Simulation summary

HfSnO4 (Cmmm) by DFT-PBEsol (remark: without LO-TO splitting) -> highest optical phonon frequency at Γ 762 cm-1
InGaAsBi (No. 156) by DFT (r2SCAN) (remark: without LO-TO splitting) -> highest optical phonon frequency at Γ 234 cm-1